Within r²SCAN, a Ga atom (bonded to 4 O; 3.73 Å from the defect) (the lower in coupling of 2 such) at an O vacancy with one H 4.8 Å away (charge -1; as H on metal; the missing O was bonded to 1 In and 2 Zn; the metals nearest to the vacant site are In at 1.4 Å, Zn at 2.0 Å, Zn at 2.5 Å, Zn at 3.1 Å and Zn at 3.3 Å) in amorphous 1:1:2 indium-gallium-zinc oxide (remark: such values missed their lab check; a learned potential made the glass; metals trap two of the electrons, and in HSE06 such forms are almost never as stable as charge +1) is found to have a ⁷¹Ga quadrupolar coupling constant C_Q of -18.8 MHz and a quadrupolar asymmetry of 0.56.

Within rev-vdW-DF2, the reaction Co(acac)2(g) + Si2H6(g) → CoSi2(s) + 6/5 CH2CCCCH2(g) + 4 CO(g) + 38/5 H2(g) (acac: acetylacetonate) (remark: this method missed its lab check, putting depositions too far uphill) is found to have an electronic reaction energy ΔE_r of 8.70 eV, a free energy of reaction, ΔG_r, at 200 °C and a partial pressure of 1 bar for each gas of 0.15 eV, a free energy of reaction, ΔG_r, at 300 °C and a partial pressure of 1 bar for each gas of -1.32 eV and a free energy of reaction, ΔG_r, at 400 °C and a partial pressure of 1 bar for each gas of -2.80 eV.

Within r²SCAN, an O atom (neighbours In at 2.07 Å (which has 6 O), In at 2.14 Å (6 O), In at 2.15 Å (5 O), In at 2.61 Å (7 O); 2.58 Å from the defect) at interstitial H (charge -1; as H on metal; nearest metals In at 1.9 Å, In at 1.9 Å, In at 2.4 Å, In at 3.1 Å and In at 3.2 Å) in amorphous In-Ga oxide (In:Ga = 3:1) (remark: such values missed their lab check; a learned potential made the glass; usually not the lowest form at this charge) is found to have a ¹⁷O C_Q of 1.93 MHz and a quadrupolar asymmetry of 0.36.

A Cu dopant on an Al site in α-aluminium oxide (μ_tot(q = 0) = 2 μB, μ_tot(q = -1) = 1 μB) was studied in HSE (remark: such values missed their lab check), where its relaxation energy in charge state 0, from the equilibrium geometry of charge state -1 equals 1.11 eV, its Huang–Rhys factor for lattice relaxation after the charge-state change -1 → 0, evaluated in charge state 0 equals 16, its accepting-mode phonon energy ħΩ for charge state 0, along the 0/-1 configuration coordinate equals 57 meV, its relaxation energy in charge state -1, from the equilibrium geometry of charge state 0 equals 1.19 eV, its Huang–Rhys factor for lattice relaxation after the charge-state change 0 → -1, evaluated in charge state -1 equals 18 and its accepting-mode phonon energy ħΩ for charge state -1, along the 0/-1 configuration coordinate equals 56 meV.

Within DD-PBE0 on HSE06 geometries, Ru on Ga's site in wurtzite GaN (P63mc) (charge 0, spin 1/2, about Cs symmetry, nucleus: Ru with 4 N at 2.00 to 2.04 Å, part of the defect and with the most spin) (remark: not checked against measurements) is found to have a ¹⁰¹Ru nuclear quadrupole coupling constant e²qQ/h of -165 MHz.

An O atom (bonded to 2 In and 2 Zn; 3.16 Å from the defect) at interstitial H (charge -1; as a hydroxyl; nearest metals Zn at 2.4 Å, Ga at 2.4 Å, Zn at 2.4 Å, Zn at 2.7 Å and Ga at 3.1 Å) in amorphous 2:1:3 indium-gallium-zinc oxide was studied in LAK on r2SCAN geometries (remark: such values missed their lab check; a learned potential made the glass; it may ionize in a larger cell; metals trap two of the electrons, and in HSE06 such forms are almost never as stable as charge +1), where its ¹⁷O C_Q equals 1.38 MHz.

Within PBEsol on r2SCAN geometries, a Nb dopant on a Ru site in ruthenium monosilicide (Pm-3m, no. 221) (chemical-potential range limited by precipitation of the pure elements or by vacancies forming spontaneously, without other compounds as competing phases) (remark: not checked against measurements; may not be converged with the cell's size) is found to have a Nb impurity formation energy in the Ru-rich limit, referenced to bulk Nb of 0.85 eV and a Nb impurity formation energy in the Si-rich limit, referenced to bulk Nb of -0.07 eV.

AlI3* → AlI2* + I* on an Al3Sc(111) slab (Al/Sc-terminated) with a preadsorbed Cp coverage of 3.0 nm⁻² (2.03 nm² surface supercell) was studied in RPBE//rev-vdW-DF2 (remark: may include a further rebuilding of the surface; any barrier to entering the layer is left out), where its E_TS relative to the gas-phase reactant equals 0.33 eV.

The complex formed by a Ba dopant on a Hf site and interstitial F in monoclinic hafnium dioxide (charge -3, on the O site with 3 Hf at 2.04 to 2.14 Å, atom: Ba with 7 O at 2.39 to 2.65 Å and 1 F at 2.54 Å, part of the defect) was studied in r2SCAN ΔSCF (remark: such values missed their lab check, which had only other elements), where its Ba 3d core-level binding energy shift relative to substitutional Ba on the Hf site in charge state -2 equals -0.05 eV, its Ba 3d BE shift due to initial-state effects, relative to the Ba-on-Hf defect at q = -2 equals -0.07 eV and its final-state contribution to the Ba 3d core-level shift relative to Ba on the Hf site in charge state -2 equals 0.02 eV.

interstitial C near the SiO2 interfaces with the +c and −c polar faces of 4H-SiC (interface model 3) (d = 1.3 Å into a-SiO2, interface 1 (4H-SiC Si face, (0001)), 1O+1Si bonded at charge +2, 1O+2Si bonded at charge -2) was studied in HSE (remark: one site in one model), where its net spin moment of the cell at charge +1 equals 1 Bohr magnetons, its d(C–O), shortest bond of the C atom, q = +1 equals 1.164 angstrom, its IAO charge on the carbon atom (q = +1) equals 0.01 e and its largest atomic Hirshfeld spin population, on O, charge state +1 equals 0.35 Bohr magnetons.

Al(C2H5)2(iPr-amd) adsorbed on Al-terminated Ni2Al3(10-11) (iPr-amd: N,N'-diisopropylacetamidinate) was studied in detailed balance with unit sticking on r2SCAN+rVV10//rev-vdW-DF2 (remark: the same calculation in rev-vdW-DF2 missed its lab check on binding energies; some starts fell apart, so it may be short-lived), where its log10 of the thermal desorption rate constant k_des in s⁻¹ at 200 °C equals 2.6, its log10 of the thermal desorption rate constant k_des in s⁻¹ at 300 °C equals 6.2 and its log10 of the thermal desorption rate constant k_des in s⁻¹ at 400 °C equals 8.6.

Within r²SCAN, a Pt dopant on a Ga site in CuAu-I ordered InGaAs2 (P-4m2, no. 115) (ordered model with indium and gallium on alternate (001) planes (actual alloy mostly disordered), defect charge -1) (remark: such values missed their lab check, which had only other elements; one k-point can split like atoms by about 0.3 eV) is found to have an initial-state In 3d core-level shift (CLS) in binding energy vs. pristine bulk, mean over 2 atoms 4.0 Å from the defect centre of -0.19 eV, an initial-state In 3d core-level shift (CLS) in binding energy vs. pristine bulk, mean over 6 atoms 4.1 Å from the defect centre of -0.22 eV and an initial-state Ga 2p core-level shift (CLS) in binding energy vs. pristine bulk, mean over 4 atoms 4.3 Å from the defect centre of -0.46 eV.

Within DD-PBE0 on HSE06 geometries, the complex formed by a Si dopant on a B site and a B vacancy defect in c-boron nitride (charge 0, spin 1, about Cs symmetry, nucleus: B with 4 N at 1.51 to 1.58 Å, 4.1 Å from the atom with the most spin, mean of 2 alike) (remark: the sign means little, as η is near 1) is found to have a boron-11 quadrupole coupling constant (QCC) of 0.65 MHz.

The reaction Si-O + H2 → Si-H + H-O of one molecule with one Si-O bond in reduced-density amorphous SiO2 (representative scissile bond of 1.61 Å, attacked Si center 4-fold coordinated by O, departing O 2-fold by Si with a bond angle of 146°) was studied in PBE0-D3(BJ) on r2SCAN+rVV10 geometries (remark: the same calculation in r2SCAN+rVV10 missed its lab check on reaction energies; the glass is a bond-switching model; the attacked bond doesn't fully break), where its ΔE_rxn (vs. free molecule + empty glass, negative = favourable) equals 1.61 eV.

an isolated neutral Lu–Lu atom pair (spin-polarized (unrestricted), lowest state found) was studied in scalar-relativistic r2SCAN, where its expectation value of S² at a separation of 0.9 Å equals 0.00, its expectation value of S² at a separation of 1 Å equals 0.00, its expectation value of S² at a separation of 1.1 Å equals 0.00, its expectation value of S² at a separation of 1.2 Å equals 2.01, its expectation value of S² at a separation of 1.3 Å equals 6.01 and its expectation value of S² at a separation of 1.4 Å equals 6.01.

the reaction Rh(EtCp)(chd)* + O* → Rh(chd)* + cyclo[C(CH2CH3)CH(O)CHCHCH]* on Rh(100) (chd: 1,3-cyclohexadiene) was studied in rev-vdW-DF2 (remark: this method puts whole depositions too far uphill), where its reaction energy with each species adsorbed separately equals -2.10 eV.

Within rev-vdW-DF2, interstitial oxygen just below the silicon-terminated (110) surface of Mo3Si (weakest-bound O at 10.3 atoms/nm² (7/cell), most stable subsurface site at depth ≤ 2.15 Å, others still adsorbed) (remark: this method missed its lab check on pure metals; metastable, as a structure with another adatom moved lies over 1 eV lower) is found to have a ΔE relative to on-surface O of 2.01 eV.

Within r²SCAN, titanium mononitride (Fm-3m, no. 225) (fully relaxed (111)[1-10] shear deformation) (remark: not checked against measurements; in r2SCAN an instability sets in before the peak) is found to have a γ_eng at τ_peak of 24.5 %.

A Ga atom (with a share of the trapped electrons; neighbours O at 1.84, 1.91 and 2.28 Å; nearest metal Zn at 2.36 Å; 3.2 Å from the defect) at interstitial H (charge -1; as a hydroxyl; nearest metals Ga at 2.4 Å, Zn at 2.5 Å, Zn at 2.6 Å, Zn at 2.6 Å and Ga at 2.7 Å) in amorphous gallium zinc oxide with an atomic Ga:Zn ratio of 2:1 was studied in r2SCAN ΔSCF (remark: not checked against measurements; a learned potential made the glass; metals trap two of the electrons; includes a lasting rearrangement of the glass; without the cell's charged background, about 0.2 eV higher per unit of positive charge), where its core-electron binding energy shift ΔCEBE of Ga 2p from the Ga mean in the defect-free film equals -0.37 eV.

Within rev-vdW-DF2, atomic P on the stepped Ru(10-15) surface (1.0 P atoms/nm², most stable site) (remark: this method missed its lab check on pure metals) is found to have an E_ads(P) vs. PH3(g) − 3/2 H2(g) (exothermic if < 0) of -3.01 eV.

Within harmonic transition-state theory on rev-vdW-DF2, the reaction Mo(C6H6)2(NH3)* → Mo(C6H6)2* + NH3* on Mo/N-terminated β-Mo2N(001) (remark: this method missed its lab check on barriers; an adsorbed state has a lower form, perhaps behind a barrier; the program warned about an electronic state; a lower minimum than the products' lies just after the saddle; no saddle, as the path falls straight to the products) is found to have a log10 of the site-normalized backward rate constant in s⁻¹ at unit coverages, 300 °C of 13.1.

Within r2SCAN+rVV10, the band of the symmetric N-H stretch of weakly hydrogen-bonded NH2 bonded to Si (one mode per cell) at the reacting site before the step N-H* + HfCl4 → N-HfCl3* + HCl on a-Si3N4 surface model with NH2 and NH terminations (areal densities of 4.3 and 4.3 nm⁻², respectively) (1.2 nm² supercell) (remark: one small patch, and a learned potential made the glass) is found to have a d_avg of the bonds involved in the stretching mode of 1.017 angstrom, a Cartesian IFC between the bonded atoms in the bond direction of 39.7 eV/Å² and a H···N hydrogen bond distance of 2.34 angstrom.

The reaction F* + SiMe3* → SiMe3F (ligand's removal by a reducing agent's fragment; following SiMe3F → SiMe3* + F*; the grafted Si is bonded to three Co of the surface) on bare Co(0001) facet (surface cell area 0.84 nm²) was studied in RPBE//r2SCAN+rVV10 (remark: not checked against measurements; a lower path may exist; its electronic state is in doubt), where its E_a,rev (from adsorbed products) equals 1.78 eV.

An O atom (bonded to 4 In; 3.80 Å from the defect) at interstitial H (charge -1; as a hydroxyl; nearest metals In at 2.5 Å, In at 2.5 Å, In at 2.7 Å, Zn at 2.8 Å and In at 2.9 Å) in amorphous indium zinc oxide with an atomic In:Zn ratio of 1:1 was studied in LAK on r2SCAN geometries (remark: such values missed their lab check; a learned potential made the glass; it may ionize in a larger cell; metals trap two of the electrons, and in HSE06 such forms are almost never as stable as charge +1), where its ¹⁷O C_Q equals 2.26 MHz.

Within r²SCAN, a zirconium diboride(11-20) slab (P6/mmm, no. 191) (AlB2-type, stepped cut, slab 15.8 Å, a × b = 5.49 × 7.10 Å, one face, highest-lying B atom) is found to have a Bader effective charge Q of -0.40 e and a nearest-neighbour B-B distance of 1.6 angstrom.

The complex formed by a Hf dopant on an Al site and a S dopant on a N site in 2H-aluminum nitride (charge 0, spin 1, about C3v symmetry, nucleus: Al with 4 N at 1.89 to 1.93 Å, 4.39 Å from the atom with the most spin) was studied in HSE (remark: the isotropic part lacks core polarization), where its aluminum-27 A-tensor principal value closest to zero equals -1.96 MHz, its intermediate-magnitude principal value of the ²⁷Al hyperfine tensor equals -1.96 MHz and its largest-magnitude principal value of the ²⁷Al hyperfine tensor equals -2.33 MHz.

Br migration by the interstitial mechanism in zinc-blende AlAs (F-43m) (path: the lowest for long-range travel, charge +1) was studied in HSE (remark: not checked against measurements), where its ΔP_min, lowest principal value of the transition-state elastic dipole tensor less the orientational average of the ground-state one (P > 0 for expansion) equals -0.1 eV, its intermediate principal value of the saddle-point elastic dipole tensor relative to the orientation-averaged ground state (positive = expansive) equals 0.1 eV and its largest principal value of the saddle-point elastic dipole tensor relative to the orientationally averaged ground-state dipole tensor (positive for lattice expansion) equals 7.0 eV.

A Ga atom (bonded to 5 O; 3.34 Å from the defect) at an O vacancy holding one H (charge -1; as H on metal; the missing O was bonded to 2 In and 1 Ga; nearest metals Ga at 1.6 Å, In at 2.4 Å, In at 2.5 Å, Ga at 3.2 Å and Ga at 3.4 Å) in amorphous indium gallium oxide with an atomic In:Ga ratio of 1:2 was studied in HSE06 on r2SCAN geometries (remark: such values missed their lab check; a learned potential made the glass; metals trap two of the electrons, and in HSE06 such forms are almost never as stable as charge +1; includes a lasting rearrangement of the glass), where its ⁷¹Ga quadrupolar coupling constant C_Q equals 20.7 MHz.

Within RPBE//rev-vdW-DF2, an adlayer of CH on Al-terminated D023-ZrAl3(110) (1.47 nm² surface supercell) (remark: not checked against measurements) is found to have a ΔE_f per adsorbate at 0.7 nm^-2 vs. CH4(g) and H2(g), mean of 1.43 eV, a ΔE_f per adsorbate at 4.1 nm^-2 vs. CH4(g) and H2(g), mean of 1.71 eV, a ΔE_f per adsorbate at 6.1 nm^-2 vs. CH4(g) and H2(g), mean of 1.79 eV and a ΔE_f per adsorbate at 8.2 nm^-2 vs. CH4(g) and H2(g), mean of 1.86 eV.

An I dopant on an As site in InAl3As4 (P-43m, no. 215) (chemically ordered alloy, elemental reservoirs (Δμ_i = 0 for all species)) was studied in HSE (remark: not checked against measurements), where its midgap formation energy equals 1.86 eV, its preferred defect charge q with the electron chemical potential at mid-gap equals 2 e, its E_f(q = +2, E_F = E_VBM) equals -0.29 eV and its E_f(q = 0, E_F = E_VBM) equals 3.08 eV.

Within PBE0-D3(BJ)//ωB97X-D3(BJ), gaseous Se(NH2)(NHtBu) (name: amido(tert-butylamido)selenium) (remark: not checked against measurements) is found to have a vertical IE of 8.32 eV.

Within PBEsol on HSE06 geometries, substitutional S in diamond cubic silicon (Fd-3m, no. 227) (charge +1, spin 1/2, about Td symmetry, nucleus: S with 4 Si at 2.44 Å, part of the defect, 2.44 Å from the atom with the most spin) is found to have a ³³S nuclear quadrupole coupling constant of 0.00 MHz and a Voronoi atomic spin population ρ of 0.050 electrons.